Calculated properties

formula; symmetry; case; theory; remark; result
monoclinic Au₄Sn₂Bi₃; No. 12; (1 0 0) face, 11.8 Å film; optB88-vdW; -; work function 4.36 eV
NpAs2; P4/nmm; neutral As vacancy (8-fold site), 24-atom cell; DFT (r2SCAN); -; "N(E) within ~0.4 eV of EF 0.680 states/eV per atom; electron spin polarization in an energy window around EF 55.98 %; total magnetization of the cell 23.7 Bohr magnetons; maximum local spin moment 3.127 Bohr magnetons"
CoPd4Ni4; I4/mmm; -; DFT (r2SCAN); -; net spin moment 0.73 Bohr magnetons per atom
InRhF6; R-3; Ru substituting for Rh, 1 in 4; DFT (r2SCAN); -; substitutional energy -0.11 eV
rhombohedral Sc₃In₂Ga₂N₇; No. 160; nitrogen-site silicon (Si_{N}) (site 3 of 7), 4.76% Si; hybrid DFT (HSE06); doubtful: the run may have ended in a false, metastable or unconverged electronic or spin state; "computed maximum gap around the Fermi energy 0.223 eV; computed highest occupied to lowest unoccupied eigenvalue gap 0.000 eV"
orthorhombic Ba₂Mg₂PbGe; No. 74; -; DFT (r2SCAN); -; average nearest-neighbor distance around Ge (CN = 4) 2.863 Å
triclinic In₄Ga₃As₃Sb₄; No. 1; arsenic-site selenium (Se_{As}) (next to 4 In), 1 in 6; DFT (LDA); doubtful: it includes the strain energy of another functional's geometry; substitutional energy -0.20 eV
Th2S2SeH2; R-3m; -; DFT (LDA); doubtful; directionally averaged hole effective mass (harmonic mean) 1.083 m₀
chalcopyrite zinc tin arsenide; No. 122; tin-site titanium (Ti_{Sn}), 1 in 8; DFT-PBEsol; -; substitutional energy -0.08 eV
triclinic Pd₁₃Ni₂; No. 2; (0 1 0) face, 12.6 Å film; HISS; -; computed bandgap 0.00 eV
orthorhombic BeZn₂SSe₂; No. 44; (1 0 0) face, 3.8 Å film; hybrid DFT (HSE06); -; computed lowest direct band-gap energy E_dir 3.813 eV
tetragonal Mg₂Sc₂Pd₅Pt₇; No. 121; -; HSEsol; -; "N(E) within ~0.4 eV of EF 0.624 states/eV per atom; ΔH_mix relative to MgScPd₆ (P4/mmm) and MgScPt₆ (P4/mmm) 8.097 meV/atom"
hexagonal LaH₃O₃; No. 176; (0001) face, 9.5 Å film; PET-OMat-S (machine-learned potential); -; surface energy σ 0.50 J/m2
rhombohedral Ca₂RuZn₃; No. 166; calcium-site europium (Eu_{Ca}), 1 in 8; DFT (r2SCAN); -; "N(E) within ~0.4 eV of EF 0.612 states/eV per atom; electron spin polarization in an energy window around EF 22.19 %; total magnetization of the cell 7.238 Bohr magnetons; maximum local spin moment 6.864 Bohr magnetons"
tetragonal HfNiAl₅; No. 123; hafnium-site scandium (Sc_{Hf}), 1 in 4; hybrid DFT (HSE06); -; N(E) within ~0.4 eV of EF 0.282 states/eV per atom
hexagonal Zr₅Sb₃S; No. 193; antimony-site lead (Pb_{Sb}), 1 in 12; r2SCAN+SOC; -; N(E) within ~0.4 eV of EF 0.532 states/eV per atom